With r2SCAN, we obtain for Na2Ti2Sb2O (space group I4/mmm) a magnetic moment of 0.00 Bohr magnetons per atom. Calculations on Ir3S8 (space group R-3) with r2SCAN yield a volumetric mass density of 7.53 g/cm3, an energy relative to the most stable decomposition products of -13 meV per atom and an E_coh of 4.53 eV/atom.